{"compound": "Al(CH3CH(CH2)CH3)Br2 adsorbed on Al-terminated γ-TiAl(110)", "method": "optB88-vdW//rev-vdW-DF2", "remark": "the same calculation in rev-vdW-DF2 missed its lab check on binding energies", "harmonic free energy of adsorption at 10 Pa and 200 °C [eV]": -0.59, "harmonic free energy of adsorption at 10 Pa and 300 °C [eV]": -0.31, "harmonic free energy of adsorption at 10 Pa and 400 °C [eV]": -0.03}
{"compound": "Ni(CH2CHCH2)2(ads) on NiSi2(111) with Si termination", "method": "rev-vdW-DF2", "remark": "this method missed its lab check on binding energies", "harmonic free energy of adsorption at 10 Pa and 200 °C [eV]": -1.48, "harmonic free energy of adsorption at 10 Pa and 300 °C [eV]": -1.20, "harmonic free energy of adsorption at 10 Pa and 400 °C [eV]": -0.92}
{"compound": "Al(CH3)ClF(ads) on RuAl(100) with Al termination", "method": "rev-vdW-DF2", "remark": "this method missed its lab check on binding energies", "harmonic free energy of adsorption at 10 Pa and 200 °C [eV]": -0.91, "harmonic free energy of adsorption at 10 Pa and 300 °C [eV]": -0.62, "harmonic free energy of adsorption at 10 Pa and 400 °C [eV]": -0.34}
{"compound": "Al(CH3CH(CH3)O)I2 on the Al-terminated Al3Ti(110) surface", "method": "optB88-vdW//rev-vdW-DF2", "remark": "the same calculation in rev-vdW-DF2 missed its lab check on binding energies", "harmonic free energy of adsorption at 10 Pa and 200 °C [eV]": -1.47, "harmonic free energy of adsorption at 10 Pa and 300 °C [eV]": -1.17, "harmonic free energy of adsorption at 10 Pa and 400 °C [eV]": -0.88}
{"compound": "adsorbed CO2 on silicon-terminated MoSi2(10-11) (hexagonal polymorph)", "method": "rev-vdW-DF2", "remark": "this method missed its lab check on binding energies", "harmonic free energy of adsorption at 10 Pa and 200 °C [eV]": 0.60, "harmonic free energy of adsorption at 10 Pa and 300 °C [eV]": 0.86, "harmonic free energy of adsorption at 10 Pa and 400 °C [eV]": 1.11}
{"compound": "SiCl3I adsorbed on Si-terminated TiSi(210) (axes b < c < a)", "method": "r2SCAN+rVV10//rev-vdW-DF2", "remark": "the same calculation in rev-vdW-DF2 missed its lab check on binding energies", "harmonic free energy of adsorption at 10 Pa and 200 °C [eV]": 0.44, "harmonic free energy of adsorption at 10 Pa and 300 °C [eV]": 0.69, "harmonic free energy of adsorption at 10 Pa and 400 °C [eV]": 0.94}
{"compound": "SiCl3OCH(CH3)2 adsorbed on Si/Ti-terminated Ti5Si3(0001)", "method": "RPBE//rev-vdW-DF2", "remark": "the same calculation in rev-vdW-DF2 missed its lab check on binding energies; its magnetic state may differ from rev-vdW-DF2's; the program warned about an electronic state; some starts fell apart, so it may be short-lived", "harmonic free energy of adsorption at 10 Pa and 200 °C [eV]": 0.59, "harmonic free energy of adsorption at 10 Pa and 300 °C [eV]": 0.87, "harmonic free energy of adsorption at 10 Pa and 400 °C [eV]": 1.15}
{"compound": "NH3(ads) on Al3Ta(110) with Al termination", "method": "r2SCAN+rVV10//rev-vdW-DF2", "remark": "the same calculation in rev-vdW-DF2 missed its lab check on binding energies", "harmonic free energy of adsorption at 10 Pa and 200 °C [eV]": 0.13, "harmonic free energy of adsorption at 10 Pa and 300 °C [eV]": 0.34, "harmonic free energy of adsorption at 10 Pa and 400 °C [eV]": 0.54}
{"compound": "Al(C2H5)2F adsorbed on NiAl(110) exposing both Al and Ni atoms", "method": "optB88-vdW//rev-vdW-DF2", "remark": "the same calculation in rev-vdW-DF2 missed its lab check on binding energies", "harmonic free energy of adsorption at 10 Pa and 200 °C [eV]": -0.20, "harmonic free energy of adsorption at 10 Pa and 300 °C [eV]": 0.08, "harmonic free energy of adsorption at 10 Pa and 400 °C [eV]": 0.35}
{"compound": "BH2N(CH3)2 adsorbed on Mo(111)", "method": "r2SCAN+rVV10//rev-vdW-DF2", "remark": "the same calculation in rev-vdW-DF2 missed its lab check on binding energies", "harmonic free energy of adsorption at 10 Pa and 200 °C [eV]": -0.95, "harmonic free energy of adsorption at 10 Pa and 300 °C [eV]": -0.67, "harmonic free energy of adsorption at 10 Pa and 400 °C [eV]": -0.40}
{"compound": "surface-bound cyclo[CH2CH2CH2CH2CHCH] on Si-terminated TiSi2(111) in the C54 structure", "method": "rev-vdW-DF2", "remark": "this method missed its lab check on binding energies", "harmonic free energy of adsorption at 10 Pa and 200 °C [eV]": 0.53, "harmonic free energy of adsorption at 10 Pa and 300 °C [eV]": 0.80, "harmonic free energy of adsorption at 10 Pa and 400 °C [eV]": 1.08}
{"compound": "SiCl(CH3)3/Ru(0001) adsorption system", "method": "r2SCAN+rVV10//rev-vdW-DF2", "remark": "the same calculation in rev-vdW-DF2 missed its lab check on binding energies", "harmonic free energy of adsorption at 10 Pa and 200 °C [eV]": 0.30, "harmonic free energy of adsorption at 10 Pa and 300 °C [eV]": 0.54, "harmonic free energy of adsorption at 10 Pa and 400 °C [eV]": 0.77}